Calculated properties

Task: estimate the DFT (r2SCAN) result for an O atom (bonded to 2 In and 2 Ga; 3.26 Å from the defect) at interstitial H (charge +1; as a hydroxyl; nearest metals Zn at 2.4 Å, Zn at 2.4 Å, Zn at 2.4 Å, Ga at 2.4 Å and In at 2.7 Å) in amorphous InGaZnO4 of low density (5.53 g/cm³) (remark: such values missed their lab check; a learned potential made the glass).
Answer: quadrupole coupling C_Q of ¹⁷O 3.26 MHz and field-gradient asymmetry η 0.24